Computed values

Task: estimate the rVV10 result for a sheet of MnNb2S6 (C2/m) (1 layer thick) (remark: not the ground state).
Answer: near-Fermi-level density of states (DOS, window half-width ≈ 0.2 eV) 0.317 states/eV per atom, DOS spin polarization near EF -50.74 % and largest single-site spin moment (m_max) 2.864 μB

Q: What does rev-vdW-DF2 give for a neutral vacant Ta site (Vac_Ta) (site 1 of 2) in Ta2MoSe4Te2 (P3m1) (36-atom simulation cell) (remark: doubtful: the cells may differ in a second way, such as a distortion that only some of them made, so their differences needn't come from the stated change)?
A: The near-Fermi-level density of states (DOS, window half-width ≈ 0.4 eV) is 0.580 states/eV per atom.

Q: What does DFT (r2SCAN) give for the (10-10) surface of Y2Ir3Ga (P63/mmc) (d_slab = 9.5 Å)?
A: The surface formation energy is 2.0 J/m^2.

Q: What does DFT (LDA) give for a neutral I-on-Cl antisite defect (I_Cl) in Y2H2ClI3 (P3m1) (32-atom host supercell, chemical potentials taken from the elemental phases) (remark: doubtful: it includes the strain energy of another functional's geometry)?
A: The defect formation enthalpy ΔHf is 0.7 eV.